{"compound": "stack of α-In2Se3-type In2S3 (fourfold side up), α-In2Se3-type In2S3 (fourfold side down) and α-In2Se3-type In2S3 (fourfold side down) (bottom to top) in AcBbA BcCaB CaAbC stacking", "system": "sites lettered from the bottom, anions in capitals", "method": "optB86b-vdW", "remark": "not checked against measurements; rough, as the gap is nearly or fully closed", "interlayer spacing between layers 1 and 2 from the bottom (nearest atomic planes) [Å]": 2.954, "interlayer spacing between layers 2 and 3 from the bottom (nearest atomic planes) [Å]": 2.878}
{"compound": "the reaction CH2CHCH(CH2)O* → CH2CH(O)CHCH* + H* on Mo(110)", "method": "RPBE//rev-vdW-DF2", "remark": "not checked against measurements", "reaction energy for separately adsorbed reactants and products [eV]": -0.59}
{"compound": "TiCl4 on NH-terminated TiN(111), with 1 ML NH in the next-layer N sites", "system": "coverage 1.08 per nm², intact", "method": "r2SCAN+rVV10", "remark": "not checked against measurements; an idealized termination", "E_ads (negative for stable adsorption) [eV]": -1.14}
{"compound": "β-Si3N4 (10-10) facet functionalized with NH2 at 4.5/nm² and NH at 4.5/nm²", "system": "surface Si atom (bonded to 4 N; 1.7 Å below the surface's top heavy atom; one of 6 alike)", "method": "r2SCAN on r2SCAN+rVV10 geometries", "ground-state Bader charge of Si [e]": 3.08, "Bader charge on Si in the core-hole state, including the charge of the hole [e]": 3.06}
{"compound": "bare (100) facet of MgO", "system": "reaction Mg* + GaCl3(g) → [1 Ga in Mg's place, with 1 Cl adsorbed]* + MgCl2(g) at a top Mg atom (originally bonded to 5 O), 1.41 nm² cell", "method": "r2SCAN+rVV10", "remark": "not checked against measurements", "conversion-step reaction energy (negative = exothermic) [eV]": 0.36}
{"compound": "aqueous Zr-O scission with the HF/H3O⁺ pair as the etchant (Zr(OH)3-OZr(OH)3 cluster for ZrO2)", "system": "3 further explicit waters, etchant at 1 mol/L, its parts already together, a path on which the metal first binds the new group", "method": "ωB97M-V/SMD//B3LYP-D4", "remark": "this method missed its lab check; includes the metal's uptake of water; the metal may hold too few waters; forms with a further bridge, which can be much lower, were left out", "Gibbs free energy of association of the separated reactants into the reactant complex at 25 °C [kJ/mol]": -133.3, "G_rel of the 1st TS (forming Zr–F bond, 25 °C, zero at separated reactants) [kJ/mol]": -98.9, "intermediate free energy referenced to the free reactants (bond not yet broken, entering group other than water bonded to the metal, 25 °C) [kJ/mol]": -182.1, "ΔG of TS2 vs. separated reactants (Zr–O cleavage, 25 °C) [kJ/mol]": -132.2, "free energy of the product complex with respect to the isolated reactants at 25 °C [kJ/mol]": -138.7}
{"compound": "Li-rich antiphase boundary on (1 0 0) with displacement vector 1/2[1 -1 0] in L12 Al3Li", "method": "r2SCAN + Landauer transport", "remark": "this method missed its lab check on pure metals' clean boundaries", "AR [fΩ m²]": 0.455, "mean electron reflection probability [%]": 29.4, "Landauer–Büttiker conductance per unit area [×10¹⁵ S/m²]": 0.6476}
{"compound": "monoclinic hafnium(IV) oxide", "space_group": "P21/c", "system": "complex formed by N on the O site and N on the O site, charge +2, spin 1, on the O site with 3 Hf at a mean 2.08 Å and the O site with 3 Hf at a mean 2.08 Å, about C1 symmetry, nucleus: O with 3 Hf at 2.06 to 2.11 Å, 2.66 Å from the atom with the most spin, mean of 2 alike", "method": "r2SCAN on HSE06 geometries", "¹⁷O nuclear quadrupole coupling e²Qq/h [MHz]": -0.73, "Voronoi atomic spin population ρ [electrons]": 0.027}
{"compound": "transition state (Al(CH3)3 + Si(OH)(NH2)3 → Al(OSi(NH2)3)(CH3)2 + CH4, gas phase)", "system": "singlet path; second reactant: a molecular model of a silanol on nitride; surface modeled: silicon nitride", "method": "ωB97X-D3(BJ)", "r(H–C) for the bond being formed [Å]": 1.52, "Mayer bond order (MBO) of the H–C bond being formed": 0.37}
{"compound": "reaction [Bi(OH)2(H2O)4]⁺ ⇌ [Bi(OH)3] + 3 H2O + H⁺ in aqueous solution", "method": "ωB97M-V/SMD//B3LYP-D4 with no outer waters and a literature proton hydration energy", "remark": "this method missed its lab check; the method's mean absolute error on like measurements is 4.1 log units", "acid ionization constant (pK_a) at 25 °C": -2.0, "standard Gibbs free energy of reaction at 25 °C [kJ/mol]": -11.2}
{"compound": "methyl-terminated amorphous SiO2 with residual OH (2.8 Si-CH3 and 1.4 OH per nm²), a model of SiOCH", "system": "reaction O-[C4H12NSi]* + Ru(dmpd)2 → O-Ru(dmpd)* + [C4H12NSi]dmpd (Ru(dmpd)2 = bis(2,4-dimethylpentadienyl)ruthenium) at a full inhibitor layer of bis(dimethylamino)dimethylsilane (bound by SiMe2(NMe2)2 + H* → SiC4H12N* + C2H7N; 0.7 per nm²), 1.45 nm² cell", "method": "ωB97M-V//r2SCAN+rVV10", "remark": "not checked against measurements; from a constrained structure, not a true saddle; one patch of a glass that a learned potential made; the slab may have a lower form", "apparent activation energy relative to the separated reactants [eV]": 4.22, "activation energy from the adsorbed state [eV]": 5.06}
{"compound": "glassy InGaZnO4", "system": "O atom (neighbours Ga at 1.85 Å (which has 4 O), Ga at 1.89 Å (4 O), Zn at 1.93 Å (4 O)), defect-free, quenched sample 5, 1 eV broadening, energy scale calibrated to ZnO's measured peak", "method": "r2SCAN with half a core hole", "remark": "not checked against measurements; a learned potential made the glass", "O K-edge XAS cross section at the maximum of the sole peak [Mb]": 1.38}
{"compound": "the aqueous equilibrium C6H22N4⁴⁺ ⇌ C6H21N4³⁺ + H⁺", "system": "ligand, in any protonation state: triethylenetetramine", "method": "PBE0-D3(BJ)/SMD//B3LYP-D4 with 12 explicit outer waters", "remark": "the method's mean absolute error on like measurements is 1.6 log units", "acid ionization constant (pK_a) at 25 °C": 2.9}
{"compound": "calcium–selenium neutral-atom pair in isolation", "system": "lowest electronic state found, head-on collision, by centre-of-mass energy", "method": "scalar-relativistic r2SCAN", "remark": "not checked against measurements", "minimum internuclear distance at a collision energy of 1000 eV [Å]": 0.535, "minimum internuclear distance at a collision energy of 3000 eV [Å]": 0.3666}
{"compound": "aqueous cleavage of the Sb-O bond of Sb(OH)2-OSb(OH)2 (a cluster model of the native oxide of a III-V compound of Sb) by HF", "system": "3 further explicit waters, etchant at 1 mol/L, associative path", "method": "LC-ωPBE-D3(BJ)/SMD//B3LYP-D4", "remark": "this method missed its lab check", "activation free energy at 25 °C (largest rise from the reactants or any earlier minimum, on or off the pathway) [kJ/mol]": 40.6, "per-bond log10 TST rate (rate in s⁻¹) for 1 M etchant at T = 25 °C": 5.7}
{"compound": "bixbyite In2O3", "space_group": "Ia-3", "system": "Nb on In's site, C2-symmetric In site, charge +2, no free-carrier scattering", "method": "r2SCAN + T-matrix and Boltzmann transport", "remark": "this method missed its lab check on dopants that give free carriers; the defect's scattering is probably a little low", "300 K lattice thermal conductivity at a defect density of 1E17 cm-3 [W m-1 K-1]": 13.4, "lattice component of the thermal conductivity at 300 K with 1 × 10¹⁸ defects per cm³ [W m-1 K-1]": 13.4, "κ_ph (T = 300 K, n_def = 1 × 10¹⁹ cm⁻³) [W m-1 K-1]": 13.3, "phonon thermal conductivity at 300 K and a defect density of 1 × 10²⁰ cm⁻³ [W m-1 K-1]": 12.3, "phonon thermal conductivity at 300 K and a defect density of 1 × 10²¹ cm⁻³ [W m-1 K-1]": 8.78}